Calculated properties

When an O atom (of a hydroxyl; neighbours Ga at 1.93 Å (which has 4 O), Zn at 2.18 Å (4 O); H at 0.975 Å; 0.98 Å from the defect) at interstitial H (charge +1; as a hydroxyl; nearest metals Ga at 2.4 Å, Zn at 2.5 Å, Zn at 2.7 Å, Zn at 2.7 Å and Zn at 3.2 Å) in low-density a-InGaZnO$_4$ (ρ = 4.75 g/cm³) (broadening width 1 eV, energies corrected to reproduce the experimental peak in ZnO) is calculated with r2SCAN with half a core hole (remark: such values missed their lab check; a learned potential made the glass), the photon energy at which the O K-edge absorption cross section first reaches 0.25 Mb is 533.81 eV, the E$_{centroid}$ (O K-edge XAS, 528–548 eV) is 539.71 eV, the E$_{peak}$ (O K-edge XAS, peak 1 of 2) is 535.7 eV and the position of the 2nd of 2 oxygen K-edge absorption peaks is 538.9 eV. We ran HSE on L12 Mg3In in Pm-3m (r2SCAN structure) and found that its average Fermi velocity is 13.0 ×10⁵ m/s. We ran a collision-limit estimate on r2SCAN-D4//PBE0-D3(BJ) on the gas-phase reaction AuCl(NCMe) → AuCl + MeCN (NCMe: acetonitrile) (remark: not checked against measurements) and found that its log10 k$_∞$ (s⁻¹), upper bound, 200 °C is -3.9, its log10 k$_∞$ (s⁻¹), upper bound, 300 °C is -0.1 and its log10 k$_∞$ (s⁻¹), upper bound, 400 °C is 2.5. We ran HSE on Br on O's site in monoclinic HfO2 in P21/c (on the O site with 3 Hf neighbours at a mean 2.08 Å, net spin 0 μB at charge +1 and 1 μB at charge 0) (remark: from an extrapolated curve; such barriers missed their lab check, and real ones can be far lower) and found that its classical electron capture barrier at charge +1 from the configuration coordinate diagram is 0.02 eV and its activation barrier for capture of an electron at charge +1, Marcus model is 0.03 eV. When MoCl5 adsorbed on a full inhibitor layer of acetone (bound by acetone → C3H5O* + ½ H2; 4.6 per nm²) on bare Mo(110) (1.54 nm² cell) is calculated with transition-state theory on optB88-vdW//r2SCAN+rVV10 (remark: not checked against measurements; each molecule is taken to wait as the bound ion; the adsorbed precursor is ionized, so this holds only at about one per cell; with estimated vibrations), the Arrhenius desorption activation energy of the intact molecule at 400 °C is 1.53 eV, the log10(k$_{des}$/s⁻¹) for molecular desorption at 250 °C is 2.1, the log10(k$_{des}$/s⁻¹) for molecular desorption at 400 °C is 5.4 and the log10(k$_{des}$/s⁻¹) for molecular desorption at 550 °C is 7.5. When an F atom (in F2N; bonded to N; accepting an H bond from O) of reacted NF3 (split into F2N (on Ti) and F (on Ti)) on (111) surface of TiN with a full oxygen overlayer where the next nitrogen layer would lie and hydrogen on every third oxygen atom (at a coverage of 1.08/nm²) is calculated with RPBE ΔSCF on r2SCAN+rVV10 geometries (remark: its lab check passed, but had no case like this; an idealized termination; other products may be lower), the F 1s binding energy (referenced to the Fermi level, calibrated to one measured line) is 686.34 eV. When the gas-phase addition WOF4 + N2H4 → W(NH2NH)(OH)F4 is calculated with PBE0-D3(BJ)//ωB97X-D3(BJ) (remark: not checked against measurements), the ΔH$_r$(T = 298 K) is -39.2 kJ mol⁻¹. When oxygen vacancy (V_O) close to the interface between amorphous Al$_2$O$_3$ and amorphous InGaZnO$_4$ (0.6 Å into the amorphous Al2O3 from interface 1, total charge 0, reaction: the O vacancy + H2 → 2 H on its cations) is calculated with RPBE (remark: one path at one site in one model; may include a change elsewhere in the stack; its electrons have left the vacancy; not checked against measurements), the reverse barrier is 1.23 eV.